| Formula | Space group | Method | Remark | ΔE$_{mix}$ vs. Cmcm ZnSbI and Cmcm ZnPI [meV atom⁻¹] |
|---|---|---|---|---|
| Zn$_{2}$SbPI$_{2}$ | Pm | LDA (VWN) | doubtful: it includes the strain energy of another functional's geometry | 13.87 |